| Compound | Symmetry | Functional | Result |
|---|---|---|---|
| FeAs2O4 | P42/mbc, no. 135 | HSE06 hybrid DFT | calculated minimum direct band gap 2.83 eV |
| (CH3NH3)2NaRuCl6 | C2/m, no. 12 | r2SCAN+rVV10 | N–H nearest-neighbor distance 1.02 Å; C–H nearest-neighbor distance 1.08 Å; H–Cl nearest-neighbor distance 2.30 Å; Ru–Cl nearest-neighbor distance 2.37 Å; Na–Cl nearest-neighbor distance 2.75 Å |
| CaRuSn | P4/nmm | r2SCAN meta-GGA | real permittivity ε′ at 633 nm -0.05; imaginary part of the dielectric function at 633 nm 16 |
| Sr2AgAu3Bi4 | P-4m2, no. 115 | r2SCAN+rVV10 | mean net atomic charge of Sr from Bader analysis 1.47 e; mean net atomic charge of Ag from Bader analysis -0.14 e; mean net atomic charge of Au from Bader analysis -0.84 e; mean net atomic charge of Bi from Bader analysis -0.07 e |